low cristobalite (SiO$_{2}$) / MS2 (remark: doubtful: it includes the strain energy of another functional's geometry) / energy relative to the Pna21 phase: 1.75 meV/atom
MgSiN$_{2}$ (R$\bar{3}$m) / RPBE (remark: doubtful: it includes the strain energy of another functional's geometry) / energy relative to the Pna21 phase: 309.7 meV/atom